Computed values

Q: What does LDA give for the (11-20) surface of V4AlC2P in P-6m2 (5.9 Å film)?
A: The density of states within about 0.2 eV of the Fermi level is 0.896 states/eV per atom.

Task: estimate the HSE06 result for Al substituting for In in WIr2In in P4/mmm (1 in 8).
Answer: substitution energy -1.17 eV

Task: estimate the PBEsol result for monoclinic AlGa3Ge2O10 in Cm.
Answer: electron effective mass 0.29 m_e

Task: estimate the r²SCAN result for the (001) surface of Hf5C4N in I4/m (4.6 Å film).
Answer: mean distance to the nearest neighbour 2.193 Å, distance between the film's outermost nuclei 2.263 Å and shortest distance between two atoms 2.156 Å

Q: What does TM give for rhombohedral Mg2Pt3Ga2 in R-3m?
A: The density of states within about 0.4 eV of the Fermi level is 0.245 states/eV per atom.

Task: estimate the LDA result for monoclinic Ba3Ag4Sn2(010) in C2/m (7.2 Å thick film) (remark: doubtful: it includes the strain energy of another functional's geometry).
Answer: surface energy 0.91 J/m2

Q: What does r²SCAN give for the (100) surface of ScZrSi in P4/nmm (4.0 Å film)?
A: The density of states within about 0.2 eV of the Fermi level is 1.692 states/eV per atom.

Q: What does PBEsol give for orthorhombic HfTi7N4(010) in Imm2 (10.4 Å thick film)?
A: The density of states within about 0.2 eV of the Fermi level is 0.773 states/eV per atom.

Q: What does r²SCAN give for a cobalt-for-nickel substitution in cubic YbNiSb in F-43m (1-in-8 replacement) (remark: doubtful)?
A: The substitution energy is 0.74 eV.

Task: estimate the r²SCAN result for tetragonal UFe2Si2(100) in I4/mmm (3.9 Å thick film) (remark: doubtful).
Answer: magnetic moment 0.15 μB/atom

Q: What does PBEsol give for the (110) surface of CsVS3 in P-1 (9.9 Å film)?
A: The mean distance to the nearest neighbour is 2.374 Å, the distance between the film's outermost nuclei is 9.348 Å and the shortest distance between two atoms is 2.086 Å.

Task: estimate the HSE06 result for the (110) surface of Ta5Cu in C2/m (9.6 Å film).
Answer: calculated band gap 0.00 eV

Task: estimate the PBEsol result for rhombohedral CuInSn in R-3m.
Answer: volume 21.0 Å³/atom

Q: What does r²SCAN give for rhombohedral TiTaV2O6 in R3?
A: The spin polarisation near the Fermi level is -23.24 % and the largest spin moment on one atom is 2.157 μB.

Task: estimate the r2SCAN+rVV10 result for tetragonal Ti2CrZn in P4/mmm.
Answer: formation energy -0.08 eV/atom

Q: What does r2SCAN+rVV10 give for a neutral Cl-on-N antisite in RbNiC2N2Cl in I4/mmm (28-atom cell, from the pure elements)?
A: The formation energy is 5.48 eV.

Q: What does N12 give for a neutral Mo vacancy (next to 6 Se) in Mo2Se3Te in R3m (24-atom cell) (remark: doubtful: the moment doesn't fit the electron count, so bands are partly filled on this k-mesh)?
A: The net spin moment of the cell is 1.505 μB and the largest spin moment on one atom is 0.207 μB.

Q: What does HLE17 give for Ta substituting for Hf in Be17Hf2 in R-3m (1 in 4)?
A: The density of states within about 0.4 eV of the Fermi level is 0.169 states/eV per atom.

Task: estimate the LDA result for tetragonal BaZn2AlGe(100) in I4mm (6.7 Å thick film).
Answer: density of states within about 0.2 eV of the Fermi level 0.401 states/eV per atom

Q: What does rVV10 give for NbWMoS6 in P3m1?
A: The density of states within about 0.4 eV of the Fermi level is 0.269 states/eV per atom.

Q: What does SCAN give for Ti2Ir13Rh in Amm2 (far pair)?
A: The density of states within about 0.4 eV of the Fermi level is 0.728 states/eV per atom.

Q: What does vdW-DF give for monoclinic Pb4CdTe5 in C2/m (remark: doubtful: it includes the strain energy of another functional's geometry)?
A: The formation energy is -0.40 eV/atom.

Task: estimate the r2SCAN+rVV10 result for cubic Co4CuSe8(001) in F-43m (9.8 Å thick film).
Answer: work function 5.56 eV

Q: What does optB88-vdW give for a neutral indium antisite on the tellurium site (site 1 of 3) in monoclinic In8Te3Se2S3 in Cm (supercell size: 48 atoms, reference: pure elements) (remark: doubtful: it includes the strain energy of another functional's geometry)?
A: The formation energy is 0.51 eV.